Simulation summary

We ran transition-state theory on r2SCAN+rVV10 on the reaction AlCl3(g) + H* → AlCl2* + HCl(g) (exchange with a surface group; the molecule's Cl atom bonds to the surface group's H atom, and the rest of the molecule stays on the surface) at a surface N atom on H-covered InN(000-1) (H on three top atoms in four, 1.30 nm² cell) (remark: not checked against measurements; the products lie above the transition state) and found that its log10 k (s⁻¹) for barrier crossing from the adsorbed state, 400 °C is -7.7, its log10 k (s⁻¹) for barrier crossing from the adsorbed state, 550 °C is -3.7 and its log10 k (s⁻¹) for barrier crossing from the adsorbed state, 700 °C is -0.9.
We ran transition-state theory on rev-vdW-DF2//r2SCAN+rVV10 on the reaction C2H4(g) → C2H4* (addition to dangling bonds; one C atom bonds to each site) at two top atoms that face each other across a trough (bare Si and bare Si) on Si(110) with H termination away from the reaction site (1.25 nm² cell) (remark: r2SCAN+rVV10 missed its lab check on barriers; the saddle may be that of another motion) and found that its log10 k (s⁻¹) for barrier crossing from the adsorbed state, 800 °C is 10.5 and its log10 k (s⁻¹) for barrier crossing from the adsorbed state, 1000 °C is 10.8.
We ran transition-state theory on HSE06-D3(BJ)//r2SCAN+rVV10 with a CCSD(T) cluster correction on the reaction O-Si(OMe)3* + H2O → O-Si(OH)(OMe)2* + MeOH (co-reactant's ligand exchange; following O-H* + Si(OMe)4 → O-Si(OMe)3* + MeOH; the grafted Si is bonded to one O of the surface) on (101) face of α-cristobalite (SiO2) bearing 4.9 single silanols (≡Si–OH) per square nanometre (1.63 nm² cell) (remark: r2SCAN+rVV10 missed its lab check on barriers; a higher saddle may lie on the way) and found that its log10 k for the surface reaction of the adsorbed reactant (k in s⁻¹, 300 °C) is -1.4 and its log10 k for the surface reaction of the adsorbed reactant (k in s⁻¹, 400 °C) is 0.4.
When the reaction GeH2* → Ge* + H2(g) (elimination from an adsorbed fragment; the group's H leaves with one of its own H atoms) bridging neighbouring atoms of two dimers in one row (Ge and Ge) on otherwise H-covered Ge(001)-2×1 (2.56 nm² cell) is calculated with transition-state theory on HSE06-D3(BJ)//r2SCAN+rVV10 (remark: not checked against measurements), the log10 of the rate coefficient for crossing the barrier, in s⁻¹, at 300 °C is -0.2, the log10 of the rate coefficient for crossing the barrier, in s⁻¹, at 400 °C is 1.9 and the log10 of the rate coefficient for crossing the barrier, in s⁻¹, at 500 °C is 3.5.
We ran transition-state theory on RPBE//r2SCAN+rVV10 on the etch step (*N)3SiF + HF(g) + H2O(g) → (*N)2SiF2 + *NH + H2O(g) (HF breaking the Si-N back bond, with H2O as the proton's relay) on amorphous Si3N4 functionalized with NH2 (4.3/nm²) and NH (4.3/nm²) (at the Si that starts bonded to F at 1.61, N at 1.74, N at 1.74 and N at 1.75 Å, whose 1.74 Å bond breaks, 1.16 nm² cell) (remark: r2SCAN+rVV10 missed its lab check on barriers; a higher saddle may lie on the way; a lower path may exist; its edge-sharing tetrahedra may be unusually reactive; one patch of a glass that a learned potential made; one site of one small amorphous model; the surface is metastable, as it has a lower form) and found that its log₁₀ of the surface reaction rate constant k (s⁻¹) from the adsorbed state at 25 °C is -22.6 and its log₁₀ of the surface reaction rate constant k (s⁻¹) from the adsorbed state at 250 °C is -7.0.
When the reaction SnH4(g) → SnH3* + H* (dissociative adsorption) at neighbouring atoms of two dimers in one row (bare Ge and bare Ge) on clean Si(001)-(2×1) surface (2.36 nm² cell) is calculated with transition-state theory on HSE06-D3(BJ)//r2SCAN+rVV10 (remark: r2SCAN+rVV10 missed its lab check on barriers; a barrierless path may exist; a state with two lone dangling bonds may have a lower, spin-polarized form), the log10 k (s⁻¹) for barrier crossing from the adsorbed state, 400 °C is 8.9, the log10 k (s⁻¹) for barrier crossing from the adsorbed state, 600 °C is 9.5, the log10 k (s⁻¹) for barrier crossing from the adsorbed state, 800 °C is 10.0 and the log10 k (s⁻¹) for barrier crossing from the adsorbed state, 1000 °C is 10.3.
When the reaction O-H* + InMe3 → O-InMe2* + CH4 (first ligand exchange) on hydroxylated cubic bixbyite Y2O3(111) with 3.1 bridging OH groups per nm² (1.94 nm² cell) is calculated with transition-state theory on RPBE//r2SCAN+rVV10 (remark: r2SCAN+rVV10 missed its lab check on barriers), the log10 k (s⁻¹) for barrier crossing from the adsorbed state, 100 °C is 2.0, the log10 k (s⁻¹) for barrier crossing from the adsorbed state, 200 °C is 4.3, the log10 k (s⁻¹) for barrier crossing from the adsorbed state, 300 °C is 5.8 and the log10 k (s⁻¹) for barrier crossing from the adsorbed state, 400 °C is 6.9.
When the reaction O-H* + O-Ta(NtBu)(NEt2)2* → (O)2Ta(NtBu)(NEt2)* + HNEt2 (later ligand exchange; following O-H* + Ta(NtBu)(NEt2)3 → O-Ta(NtBu)(NEt2)2* + HNEt2; the grafted Ta is bonded to two O of the surface) on OH-terminated amorphous InGaZnO4 (6.9 OH/nm²) (1.16 nm² cell) is calculated with transition-state theory on r2SCAN+rVV10 (remark: this method missed its lab check on barriers; a higher saddle may lie on the way; a lower path may exist; one patch of a glass that a learned potential made; the products lie above the transition state), the log10 of the rate coefficient for crossing the barrier, in s⁻¹, at 100 °C is 0.6, the log10 of the rate coefficient for crossing the barrier, in s⁻¹, at 200 °C is 3.1, the log10 of the rate coefficient for crossing the barrier, in s⁻¹, at 300 °C is 4.7 and the log10 of the rate coefficient for crossing the barrier, in s⁻¹, at 400 °C is 5.8.
When the reaction I* + H* → HI(g) (recombinative desorption) at the two atoms of one dimer (Ge-I and Sn-H) on H-terminated Ge(001)-(2×1) except at the reaction site (2.56 nm² cell) is calculated with transition-state theory on r2SCAN+rVV10 (remark: this method missed its lab check on barriers; the products lie above the transition state), the log10 of the rate coefficient for crossing the barrier, in s⁻¹, at 300 °C is -0.6, the log10 of the rate coefficient for crossing the barrier, in s⁻¹, at 400 °C is 1.5 and the log10 of the rate coefficient for crossing the barrier, in s⁻¹, at 500 °C is 3.1.
When the ligand transfer O* + Hacnac → O-H* + acnac* (acnac = 4-iminopent-2-en-2-olate), which hands acnac to a top Mg atom (originally bonded to 5 O) on bare MgO(100) (1.41 nm² cell) is calculated with transition-state theory on rev-vdW-DF2//r2SCAN+rVV10 (remark: not checked against measurements; the ligand ends on another atom), the log10 k (k in s⁻¹) at 150 °C, starting from the adsorbed state is 9.8, the log10 k (k in s⁻¹) at 250 °C, starting from the adsorbed state is 10.4 and the log10 k (k in s⁻¹) at 350 °C, starting from the adsorbed state is 10.8.
We ran transition-state theory on rev-vdW-DF2//r2SCAN+rVV10 on the etch step *Sn + *OH + HF(g) + HF(g) → *Sn-F + HF(g) + H2O(g) (HF turning OH into H2O, with a second HF as the proton's relay) on hydroxylated rutile SnO2(110), with 4.7 terminal OH and 4.7 bridging OH per nm² (1.29 nm² cell) (remark: not checked against measurements; sensitive to the slab's thickness; the products lie above the transition state) and found that its log₁₀ of the surface reaction rate constant k (s⁻¹) from the adsorbed state at 25 °C is -1.5, its log₁₀ of the surface reaction rate constant k (s⁻¹) from the adsorbed state at 250 °C is 4.2 and its log₁₀ of the surface reaction rate constant k (s⁻¹) from the adsorbed state at 600 °C is 7.1.
When the etch step *Ga + *AsH + HF(g) + H2O(g) → *Ga-F + *AsH-H + H2O(g) (HF splitting its H-F bond over Ga and AsH, with H2O as the proton's relay) on GaAs(100)-(2×2), ending in As dimers with one H each (1.28 nm² cell) is calculated with transition-state theory on ωB97M-V//r2SCAN+rVV10 (remark: not checked against measurements), the log10 k (k in s⁻¹) at 25 °C, starting from the adsorbed state is -7.4, the log10 k (k in s⁻¹) at 250 °C, starting from the adsorbed state is 0.6 and the log10 k (k in s⁻¹) at 600 °C, starting from the adsorbed state is 4.8.
When the reaction O-H* + TiCl4 → O-TiCl3* + HCl (first ligand exchange) on hydroxylated m-HfO2(001) with 7.6 bridging OH per nm² (1.06 nm² cell) is calculated with transition-state theory on r2SCAN+rVV10 (remark: this method missed its lab check on barriers; a lower path may exist), the log10 k for the surface reaction of the adsorbed reactant (k in s⁻¹, 100 °C) is -8.2, the log10 k for the surface reaction of the adsorbed reactant (k in s⁻¹, 200 °C) is -3.6, the log10 k for the surface reaction of the adsorbed reactant (k in s⁻¹, 300 °C) is -0.6 and the log10 k for the surface reaction of the adsorbed reactant (k in s⁻¹, 400 °C) is 1.4.